Calculated properties

- zinc-blende SiGe, Na in an interstitial position, an ordered alloy, in the lowest form on its migration path: PBEsol (remark: not checked against measurements) isotropic principal value of the elastic dipole (positive if it expands the crystal) (charge +1, Fermi level at the valence band top) 8.3 eV
- B2 nickel monoaluminide, substitutional Mo on the Ni site: PBEsol (remark: not checked against measurements) isotropic principal value of the elastic dipole (positive if it expands the crystal) 8.4 eV
- diamond-cubic Ge [Fd-3m], interstitial Cu, in its lowest form at each charge: HSE06 isotropic principal value of the elastic dipole (positive if it expands the crystal) (charge +1, Fermi level at the valence band top) 4.3 eV
- zinc-blende GaAs [F-43m], interstitial F, in the lowest form on its migration path: PBEsol (remark: the same calculation in r2SCAN missed its lab check) isotropic principal value of the elastic dipole (positive if it expands the crystal) (charge -1, Fermi level at the valence band top) 2.1 eV
- NiSi2 [Fm-3m], P on Si's site: RPBE (remark: not checked against measurements) isotropic principal value of the elastic dipole (positive if it expands the crystal) 1.2 eV
- silicon-I, Ar in an interstitial position, in the lowest form on its migration path: r2SCAN (remark: a rival form or path lies close; this method missed its lab check) isotropic principal value of the elastic dipole (positive if it expands the crystal) (charge 0) 15.1 eV
- beta-silicon carbide, He in an interstitial position, in the lowest form on its migration path: HSE06 (remark: not checked against measurements) isotropic principal value of the elastic dipole (positive if it expands the crystal) (charge 0) 5.4 eV
- CsCl-type ruthenium aluminide, substitutional Ta on the Al site: r2SCAN (remark: not checked against measurements) isotropic principal value of the elastic dipole (positive if it expands the crystal) 7.2 eV
- rock-salt magnesium oxide, substitutional Ti on the Mg site, in its lowest form at each charge: r2SCAN (remark: not checked against measurements) isotropic principal value of the elastic dipole (positive if it expands the crystal) (charge +2, Fermi level at the valence band top) 3.5 eV
- platinum [No. 225], substitutional Ti: PBEsol (remark: this method missed its lab check) isotropic principal value of the elastic dipole (positive if it expands the crystal) -1.5 eV
- face-centered cubic aluminum, substitutional Sn: PBEsol (remark: this method missed its lab check) isotropic principal value of the elastic dipole (positive if it expands the crystal) 5.7 eV
- rhodium [No. 225], substitutional Al: RPBE (remark: the same calculation in PBEsol missed its lab check) isotropic principal value of the elastic dipole (positive if it expands the crystal) -0.3 eV
- bcc iron [No. 229], substitutional Zr: RPBE (remark: this method missed its lab check) isotropic principal value of the elastic dipole (positive if it expands the crystal) 12.2 eV
- bcc niobium, substitutional Cu: PBEsol (remark: this method missed its lab check) isotropic principal value of the elastic dipole (positive if it expands the crystal) -6.4 eV
- Au [Fm-3m], Co on Au's site: RPBE (remark: the same calculation in PBEsol missed its lab check) isotropic principal value of the elastic dipole (positive if it expands the crystal) -3.7 eV
- bcc tungsten, substitutional Ni: PBEsol (remark: this method missed its lab check) isotropic principal value of the elastic dipole (positive if it expands the crystal) -8.0 eV
- rock-salt TiC [Fm-3m], Ta on Ti's site: RPBE (remark: not checked against measurements) isotropic principal value of the elastic dipole (positive if it expands the crystal) 3.3 eV